Crystal & Case & Theory & Remark & Reaction energy of the ligand's uptake [eV] \\
\hline
fluorinated (-111)-oriented slab of monoclinic HfO2 with 18.3 × 10¹⁴ fluorine atoms per cm² & reaction HfCl2* + F* + SiCl4(g) → HfCl3* + SiFCl3(g) at a top Hf atom (originally bonded to 6 F; already out on the surface, 6.3 Å from its lattice site), reconstructed surface, 1.31 nm² cell & r2SCAN+rVV10 & not checked against measurements; the surface has many rebuilt forms, and lower ones may exist; the surface is metastable, as it has a lower form & -0.28 \\